Calculated properties

crystal; symmetry; functional; mass density [g/cm^3]; E_coh [eV atom⁻¹]; total density of states (TDOS) at E_F [per eV per atom]
trigonal LaAl2Ge2; P-3m1; DFT-r2SCAN; 4.99; 4.32; 0.35